| crystal | symmetry | system | theory | third-order force as a percentage of the second-order force for classical thermal displacements | four-phonon percentage of the total scattering rate of heat-carrying phonons | coherence contribution to lattice thermal conductivity in percent |
|---|---|---|---|---|---|---|
| BiAgK2 | Cmcm | at a temperature of 300 K | r²SCAN+rVV10 | 28 | 19 | 10 |
| Sr2SiTe2Se2 | P21/m | at 300 K | r²SCAN+rVV10 | 18 | 26 | 27 |
| Cr5MgSe8 | F-43m | at a temperature of 600 K | DFT (r2SCAN) | 27 | 11 | 12 |
| MnVSbO6 | Pbcn | at 300 K | r²SCAN+U | 14 | 3 | 7 |
| In2S3 (indium sulfide) | R-3 | at a temperature of 300 K | DFT (r2SCAN) | 19 | 7 | 11 |
| Ba2SrUO6 | P21/c | at 300 K | DFT (r2SCAN) | 15 | 17 | 19 |
| Fe2Ca11N10 | Cm | at a temperature of 300 K | DFT (r2SCAN) | 17 | 6 | 16 |
| LaPS | Pnma | at 600 K | DFT (r2SCAN) | 24 | 7 | 8 |
| In2TeSe2 | C2/m | at a temperature of 300 K | r²SCAN+rVV10 | 21 | 17 | 10 |
| NaMnCl3 (sodium manganese trichloride) | R-3 | at a temperature of 300 K | r²SCAN+U | 27 | 11 | 22 |
| CaLaAsTe | R3m | at 300 K | r²SCAN+rVV10 | 18 | 8 | 1 |
| BiTaO4 (bismuth tantalate) | P-1 | at a temperature of 300 K | DFT (r2SCAN) | 14 | 13 | 32 |
| BaGeO3 (barium germanate) | P212121 | at a temperature of 300 K | DFT (r2SCAN) | 17 | 14 | 18 |
| VAs2O7 | P21 | at a temperature of 600 K | r²SCAN+U | 21 | 29 | 42 |
| Sr3In2Ge3O12 | Ia-3d | at 300 K | DFT (r2SCAN) | 16 | 3 | 17 |
| In2Ba4Te2S5 | P4/mbm | at a temperature of 600 K | r²SCAN+rVV10 | 28 | 12 | 20 |
| ZnSeF | C2 | at a temperature of 300 K | DFT (r2SCAN) | 25 | 33 | 5 |
| KYP4O12 (potassium yttrium polyphosphate) | C2/c | at a temperature of 300 K | DFT (r2SCAN) | 13 | 15 | 34 |
| BeLi2SiS4 | I-4 | at a temperature of 300 K | DFT (r2SCAN) | 17 | 8 | 1 |
| ZrGeSe3S | Cmc21 | at a temperature of 300 K | r²SCAN+rVV10 | 17 | 6 | 1 |
| AlSr2NaP3 | C2/m | at a temperature of 600 K | DFT (r2SCAN) | 27 | 20 | 45 |
| KGdW2O8 (potassium gadolinium tungstate) | C2/c | at a temperature of 300 K | DFT (r2SCAN) | 14 | 10 | 13 |
| olivine-type Mn2SiS4 | - | at a temperature of 300 K | DFT (r2SCAN) | 18 | 7 | 12 |
| GaIrFeHf | F-43m | at a temperature of 600 K | DFT (r2SCAN) | 17 | 10 | 3 |